Simulation summary

| Crystal | System | Functional | Remark | Result |
|---|---|---|---|---|
| gaseous InMe(SH) | name: methyl(sulfanyl)indium | ωB97M-V without VV10//ωB97X-D3(BJ) | - | permanent dipole moment (PDM) 2.10 D |
| gaseous Bi(OH) | - | PBE0-D3(BJ) | - | dipole moment of the molecule, μ 1.95 D; energy of the highest-lying occupied molecular orbital -5.69 eV; computed HOMO–LUMO gap 3.09 eV; vibrational zero-point energy 31.4 kJ mol⁻¹; standard absolute molar entropy, 298 K 271 J/(mol K); ω of the strongest IR band (harmonic) 554 cm^-1 |
| gaseous IrH(CO)2 | name: dicarbonylhydridoiridium | ωB97M-V without VV10//ωB97X-D3(BJ) | - | permanent dipole moment (PDM) 1.41 D |
| gaseous Co(dmp)3 | dmp: 3-dimethylaminopropyl | PBE0-D3(BJ) | a ground state's spin is unsure | dipole moment of the molecule, μ 4.84 D; energy of the highest-lying occupied molecular orbital -5.26 eV; computed HOMO–LUMO gap 4.92 eV; vibrational zero-point energy 1334.1 kJ mol⁻¹; standard absolute molar entropy, 298 K 634 J/(mol K); ω of the strongest IR band (harmonic) 2987 cm^-1 |
| gaseous Rh(acac)(C2H4)2 | acac: acetylacetonato | PBE0-D3(BJ) | - | dipole moment of the molecule, μ 1.60 D; energy of the highest-lying occupied molecular orbital -5.96 eV; computed HOMO–LUMO gap 4.79 eV; vibrational zero-point energy 585.3 kJ mol⁻¹; standard absolute molar entropy, 298 K 488 J/(mol K); ω of the strongest IR band (harmonic) 1644 cm^-1 |
| gaseous TeF | - | PBE0-D3(BJ) | spin-orbit coupling is treated only roughly | dipole moment of the molecule, μ 1.94 D; energy of the highest-lying occupied molecular orbital -6.52 eV; computed HOMO–LUMO gap 2.22 eV; vibrational zero-point energy 3.8 kJ mol⁻¹; standard absolute molar entropy, 298 K 242 J/(mol K); ω of the strongest IR band (harmonic) 634 cm^-1 |
| gaseous AlMe2(SiMe3) | - | PBE0-D3(BJ) | - | dipole moment of the molecule, μ 0.04 D; energy of the highest-lying occupied molecular orbital -6.38 eV; computed HOMO–LUMO gap 5.22 eV; vibrational zero-point energy 476.7 kJ mol⁻¹; standard absolute molar entropy, 298 K 503 J/(mol K); ω of the strongest IR band (harmonic) 738 cm^-1 |
| gaseous SbCl3(NH3) | - | PBE0-D3(BJ) | - | dipole moment of the molecule, μ 6.02 D; energy of the highest-lying occupied molecular orbital -7.82 eV; computed HOMO–LUMO gap 6.21 eV; vibrational zero-point energy 107.5 kJ mol⁻¹; standard absolute molar entropy, 298 K 409 J/(mol K); ω of the strongest IR band (harmonic) 1123 cm^-1 |
| gaseous CH3CHSH | - | ωB97X-D3(BJ) | - | electric dipole magnitude 1.25 D |
| gaseous GaC5Cl2H11O2, the monomer of Ga2(mmp)2Cl4 | from the crystal with space group P21/c, 2 formula units per primitive cell | rev-vdW-DF2 | - | magnitude of the molecular dipole 5.93 D; lowest harmonic frequency 44 cm^-1 |
| gaseous CH2NMe2 | name: dimethylaminomethyl radical | ωB97M-V without VV10//ωB97X-D3(BJ) | - | permanent dipole moment (PDM) 1.28 D |
| gaseous PO2H | name: hydridodioxophosphorus | ωB97M-V without VV10//ωB97X-D3(BJ) | - | permanent dipole moment (PDM) 2.66 D |
| gaseous MoH2Cl4 | name: tetrachlorodihydridomolybdenum | ωB97M-V without VV10//ωB97X-D3(BJ) | - | permanent dipole moment (PDM) 0.42 D |
| gaseous Sn(OiPr)2 | - | PBE0-D3(BJ) | - | dipole moment of the molecule, μ 1.75 D; energy of the highest-lying occupied molecular orbital -7.19 eV; computed HOMO–LUMO gap 5.26 eV; vibrational zero-point energy 512.3 kJ mol⁻¹; standard absolute molar entropy, 298 K 477 J/(mol K); ω of the strongest IR band (harmonic) 1151 cm^-1 |
| gaseous SiH(OSiH3)3 | - | ωB97X-D3(BJ) | - | electric dipole magnitude 0.90 D |
| gaseous MoCl4(NCMe)2 | name: bis(acetonitrile)tetrachloromolybdenum | ωB97M-V without VV10//ωB97X-D3(BJ) | - | permanent dipole moment (PDM) 0.01 D |
| gaseous tBuI | name: tert-butyl iodide | ωB97M-V without VV10//ωB97X-D3(BJ) | - | permanent dipole moment (PDM) 2.22 D |
| gaseous Ga(NH3) | name: amminegallium | ωB97M-V without VV10//ωB97X-D3(BJ) | - | permanent dipole moment (PDM) 4.00 D |
| gaseous MoO2Cl2 | - | PBE0-D3(BJ) | - | static dipole moment 1.17 D; highest occupied molecular orbital (HOMO) level -9.98 eV; computed HOMO-LUMO gap 6.18 eV; E<sub>ZPE</sub> 24.6 kJ mol⁻¹; S⦵ at 298 K 338 J/(mol K) |
| gaseous BMe2(OSiH3) | name: dimethyl(siloxy)borane | ωB97M-V without VV10//ωB97X-D3(BJ) | - | permanent dipole moment (PDM) 0.69 D |
| gaseous MoF(NH2) | name: amidofluoromolybdenum | ωB97M-V without VV10//ωB97X-D3(BJ) | - | permanent dipole moment (PDM) 2.58 D |
| gaseous Al(acac)3 | name: tris(acetylacetonato)aluminium | ωB97M-V without VV10//ωB97X-D3(BJ) | - | permanent dipole moment (PDM) 0.35 D |
| free pair of neutral argon and osmium atoms | lowest electronic state found, positive if the Os end is positive | scalar-relativistic r2SCAN | - | dipole moment with the atoms 1.3 Å apart 0.48 D; dipole moment with the atoms 1.4 Å apart 0.18 D; dipole moment with the atoms 1.5 Å apart -0.16 D; dipole moment with the atoms 1.6 Å apart -0.25 D; dipole moment with the atoms 1.8 Å apart -1.00 D; dipole moment with the atoms 2 Å apart -3.44 D |
| free pair of neutral sodium and cesium atoms | lowest electronic state found, positive if the Cs end is positive | scalar-relativistic r2SCAN | - | dipole moment with the atoms 2 Å apart 4.15 D; dipole moment with the atoms 2.2 Å apart 4.12 D; dipole moment with the atoms 2.4 Å apart 4.12 D; dipole moment with the atoms 2.6 Å apart 4.16 D; dipole moment with the atoms 2.8 Å apart 4.27 D; dipole moment with the atoms 3 Å apart 4.40 D |